Calculated properties

Task: estimate the r2SCAN + spin-orbit coupling result for La7Ir3 in P6_3mc (relaxed using the r2SCAN functional).
Answer: ballistic conductance per unit area across the (0001) plane 0.284 ×10¹⁵ S/m², ballistic conductance per unit area across the (10-10) plane 0.183 ×10¹⁵ S/m², ballistic conductance per unit area across the (11-20) plane 0.184 ×10¹⁵ S/m² and ballistic conductance per unit area across the (10-11) plane 0.258 ×10¹⁵ S/m²

Q: What does TASK give for Ni3Sb in Pmmn (with the a axis shorter than b) (remark: not checked against measurements)?
A: The ballistic conductance per unit area across the (111) plane is 0.901 ×10¹⁵ S/m² and the direction-averaged specific Sharvin conductance is 0.875 ×10¹⁵ S/m².

Q: What does HSE06 give for orthorhombic MoB (remark: not checked against measurements)?
A: The ballistic conductance per unit area across the (001) plane is 1.24 ×10¹⁵ S/m², the ballistic conductance per unit area across the (100) plane is 0.855 ×10¹⁵ S/m², the ballistic conductance per unit area across the (010) plane is 0.925 ×10¹⁵ S/m², the ballistic conductance per unit area across the (110) plane is 0.875 ×10¹⁵ S/m², the ballistic conductance per unit area across the (101) plane is 1.03 ×10¹⁵ S/m² and the ballistic conductance per unit area across the (011) plane is 1.20 ×10¹⁵ S/m².

Q: What does r2SCAN give for Nb3B4 in Immm (r2SCAN structure, axes a < b < c)?
A: The ballistic conductance per unit area across the (001) plane is 0.620 ×10¹⁵ S/m², the ballistic conductance per unit area across the (100) plane is 0.813 ×10¹⁵ S/m², the ballistic conductance per unit area across the (010) plane is 0.721 ×10¹⁵ S/m², the ballistic conductance per unit area across the (110) plane is 0.730 ×10¹⁵ S/m², the ballistic conductance per unit area across the (101) plane is 0.806 ×10¹⁵ S/m² and the ballistic conductance per unit area across the (011) plane is 0.717 ×10¹⁵ S/m².

Q: What does r2SCAN give for BaNi12B6 in R-3m (r2SCAN structure)?
A: The ballistic conductance per unit area across the (0001) plane is 0.439 ×10¹⁵ S/m², the ballistic conductance per unit area across the (10-10) plane is 0.495 ×10¹⁵ S/m², the ballistic conductance per unit area across the (11-20) plane is 0.486 ×10¹⁵ S/m² and the ballistic conductance per unit area across the (10-11) plane is 0.459 ×10¹⁵ S/m².

Q: What does r2SCAN + spin-orbit coupling give for Li2CuAs in P63/mmc (r2SCAN structure)?
A: The ballistic conductance per unit area across the (0001) plane is 0.0538 ×10¹⁵ S/m², the ballistic conductance per unit area across the (10-10) plane is 0.138 ×10¹⁵ S/m², the ballistic conductance per unit area across the (11-20) plane is 0.138 ×10¹⁵ S/m² and the ballistic conductance per unit area across the (10-11) plane is 0.129 ×10¹⁵ S/m².

Q: What does LAK give for SrRu2Ge2 in I4/mmm (relaxed using the r2SCAN functional)?
A: The ballistic conductance per unit area across the (001) plane is 0.241 ×10¹⁵ S/m², the ballistic conductance per unit area across the (100) plane is 0.284 ×10¹⁵ S/m², the ballistic conductance per unit area across the (110) plane is 0.289 ×10¹⁵ S/m², the ballistic conductance per unit area across the (101) plane is 0.296 ×10¹⁵ S/m² and the ballistic conductance per unit area across the (111) plane is 0.295 ×10¹⁵ S/m².

Q: What does HSE06 give for Ta2Si in I4/mcm (remark: not checked against measurements)?
A: The ballistic conductance per unit area across the (001) plane is 0.507 ×10¹⁵ S/m², the ballistic conductance per unit area across the (100) plane is 0.412 ×10¹⁵ S/m², the ballistic conductance per unit area across the (110) plane is 0.419 ×10¹⁵ S/m², the ballistic conductance per unit area across the (101) plane is 0.466 ×10¹⁵ S/m², the ballistic conductance per unit area across the (111) plane is 0.470 ×10¹⁵ S/m² and the direction-averaged specific Sharvin conductance is 0.454 ×10¹⁵ S/m².

Task: estimate the PBEsol result for Ca2AgSi3 in Fmmm (relaxed using the r2SCAN functional, a the shortest axis and c the longest).
Answer: ballistic conductance per unit area across the (001) plane 0.111 ×10¹⁵ S/m², ballistic conductance per unit area across the (100) plane 0.163 ×10¹⁵ S/m², ballistic conductance per unit area across the (010) plane 0.100 ×10¹⁵ S/m², ballistic conductance per unit area across the (110) plane 0.131 ×10¹⁵ S/m², ballistic conductance per unit area across the (101) plane 0.147 ×10¹⁵ S/m² and ballistic conductance per unit area across the (011) plane 0.102 ×10¹⁵ S/m²

Task: estimate the HSE06 result for MoPt in Pmma (r2SCAN structure, axes b < a < c).
Answer: ballistic conductance per unit area across the (111) plane 0.772 ×10¹⁵ S/m²

Task: estimate the LAK result for HfVSi in P4/nmm (relaxed using the r2SCAN functional).
Answer: ballistic conductance per unit area across the (001) plane 0.297 ×10¹⁵ S/m², ballistic conductance per unit area across the (100) plane 0.547 ×10¹⁵ S/m², ballistic conductance per unit area across the (110) plane 0.480 ×10¹⁵ S/m², ballistic conductance per unit area across the (101) plane 0.502 ×10¹⁵ S/m² and ballistic conductance per unit area across the (111) plane 0.471 ×10¹⁵ S/m²

Task: estimate the HSE06 result for Ru (remark: not checked against measurements).
Answer: ballistic conductance per unit area across the (0001) plane 1.68 ×10¹⁵ S/m², ballistic conductance per unit area across the (10-10) plane 1.40 ×10¹⁵ S/m², ballistic conductance per unit area across the (11-20) plane 1.45 ×10¹⁵ S/m², ballistic conductance per unit area across the (10-11) plane 1.61 ×10¹⁵ S/m² and direction-averaged specific Sharvin conductance 1.61 ×10¹⁵ S/m²

Task: estimate the PBEsol result for SrPdCd2 in Cmcm (r2SCAN structure, axes a < c < b).
Answer: ballistic conductance per unit area across the (111) plane 0.519 ×10¹⁵ S/m²

Task: estimate the r2SCAN + spin-orbit coupling result for Nb5Ga13 in Cmmm (r2SCAN structure, axes c < a < b).
Answer: ballistic conductance per unit area across the (001) plane 0.317 ×10¹⁵ S/m², ballistic conductance per unit area across the (100) plane 0.268 ×10¹⁵ S/m², ballistic conductance per unit area across the (010) plane 0.168 ×10¹⁵ S/m², ballistic conductance per unit area across the (110) plane 0.268 ×10¹⁵ S/m², ballistic conductance per unit area across the (101) plane 0.284 ×10¹⁵ S/m² and ballistic conductance per unit area across the (011) plane 0.316 ×10¹⁵ S/m²

Q: What does LAK give for Ba3Ge5 in Cmcm (r2SCAN structure, axes b < a < c)?
A: The ballistic conductance per unit area across the (111) plane is 0.207 ×10¹⁵ S/m².

Task: estimate the r2SCAN + spin-orbit coupling result for Chevrel phase CaMo6S8 (relaxed using the r2SCAN functional).
Answer: ballistic conductance per unit area across the (0001) plane 0.228 ×10¹⁵ S/m², ballistic conductance per unit area across the (10-10) plane 0.188 ×10¹⁵ S/m², ballistic conductance per unit area across the (11-20) plane 0.185 ×10¹⁵ S/m² and ballistic conductance per unit area across the (10-11) plane 0.204 ×10¹⁵ S/m²